First-principles data

PBEsol run on Ba3LaPb2 [Immm] finished: density = 6.476 g/cm^3, mean NN distance = 3.481 Å, lattice parameter a = 4.993 Å, unit cell dimension b = 5.370 Å, lattice parameter c = 18.46 Å, mean bond length between the Pb site and its 9 nearest neighbours = 3.635 Å
LDA run on germanium monosulfide [P6₃/mmc] finished: electronic density of states near the Fermi level (within about 0.2 eV) = 0.138 states/eV per atom
LDA run on CaBe₂N₂ (calcium beryllium nitride) [P3̄m1] finished: electron effective mass m* = 0.63 m_0
PBEsol run on LuCrO3 [Pnma], +3% biaxial strain in the (001) plane, other dimensions held (remark: not the ground state) finished: mean NN distance = 2.044 Å, d_min(Lu–first shell) = 2.198 Å, distance from lutetium to the furthest atom in its first coordination sphere = 2.719 Å
PBEsol run on Cd3ZnTe2Se2 [Pm] finished: lattice parameter a = 7.141 Å, unit cell dimension b = 4.366 Å, lattice parameter c = 7.598 Å, density = 5.718 g/cm^3, mean NN distance = 2.591 Å, lattice angle β of the conventional cell = 90.07 °
PBEsol run on HfNbO₄ (hafnium niobium oxide) [Pc] finished: mean bond length between the Nb site and its 7 nearest neighbours = 2.108 Å
PBE run on intermetallic AuCuSn₂ [Imm2], +3% (100) biaxial strain finished: distance from gold to the furthest atom in its first coordination sphere = 2.944 Å, out-of-plane strain ε⊥ for the (100) orientation = -3.381 %
PBE+U run on BaYMnO₄ (barium yttrium manganese oxide) [Pnma] finished: formation enthalpy = -3.0 eV/atom
PET-OMAD-S (machine-learned potential) run on intermetallic Au₃Cd [Pm3̄m], at a pressure of 6 GPa (remark: without LO-TO splitting) finished: highest Γ-point phonon frequency = 164 cm⁻¹
PBE0@PBE run on GaAl₅As₄Sb₂ [P1], +1% (100) biaxial strain finished: theoretical smallest direct gap = 2.124 eV
HSE06@PBE run on Al₂PBr [R3m] finished: theoretical VBM–CBM gap = 1.1 eV
r²SCAN+rVV10 run on niobium pentoxide [I4/mmm] finished: theoretical smallest direct gap = 1.450 eV [experiment: Nb2O5 (orthorhombic, Pbam): band gap = 3.5 eV]
LDA run on europium titanate [I4/mcm], +1.2% (001) biaxial strain (remark: doubtful) finished: electronic density of states near the Fermi level (within about 0.2 eV) = 0.780 states/eV per atom, spin polarization near EF = 71.56 %
PBEsol run on RuWCN [P3m1] finished: average volume per atom = 10 Å³/atom
PBEsol run on AlNaNBr [R3m], at a pressure of 2 GPa finished: lattice parameter a = 3.774 Å, lattice parameter c = 20.65 Å, density = 2.813 g/cm^3, mean NN distance = 2.082 Å, d_min(N–first shell) = 1.689 Å, distance from nitrogen to the furthest atom in its first coordination sphere = 1.689 Å
SevenNet-0 (machine-learned potential) run on Ni₄In₃Si₃ (nickel indium silicide) [Pm] (remark: doubtful: it relaxed to a cell whose proportions differ from the given one's by over 8%) finished: formation enthalpy = -0.3 eV/atom